DFT results

| Formula | System | Theory | Remark | Si–C distance (attacked atom to leaving atom) [Å] | Distance between the attacked Si and the Br of the molecule [Å] | Interatomic distance between the reacting molecule's Br and the migrating H [Å] | Leaving C–transferred H separation [Å] |
|---|---|---|---|---|---|---|---|
| organosilicate glass (SiCOH) with 25% of its bridges as Si-CH₂-Si (Si₃₂C₁₆O₄₈H₃₂ model) | reaction Si-C + HBr → Si-Br + H-C of one molecule with one Si-C bond, one bond picked for low TS energy, initial length 1.87 Å, attacked Si coordination: 2 O + 2 C, leaving C coordination: 2 H + 2 Si (108°, 108°, 120° to the bond), values for the product | r2SCAN+rVV10 | the glass is a bond-switching model | 3.42 | 2.29 | 2.72 | 1.08 |